Calculated properties

Task: estimate the r²SCAN result for the Si-Si pair (Si on Ru's site) in Ru (P63/mmc) (96-site supercell, 4.33 Å apart, on lattice sites 4.27 Å apart, sharing 3 host neighbours) (remark: this method missed its lab check on indium's pairs in Cu and Ag; the interaction reaches far, so further shells and periodic images may matter).
Answer: Eb (positive if bound) -0.318 eV

Task: estimate the PBEsol on rescaled r2SCAN geometries result for the substitutional-interstitial W-H pair (W on the Mo site) in cubic Mo (Im-3m) (supercell of 108 sites, pair distance 3.62 Å, 1 shared host neighbour, H with 4 neighbouring Mo) (remark: not checked against measurements).
Answer: Eb (positive if bound) -0.002 eV

Task: estimate the RPBE on rescaled r2SCAN geometries result for the substitutional-interstitial Ni-C pair (Ni on the Cu site) in cubic Cu (Fm-3m) (108-atom host supercell) (remark: not checked against measurements).
Answer: E_bind for the most energetically favourable geometry found (positive if bound) 0.489 eV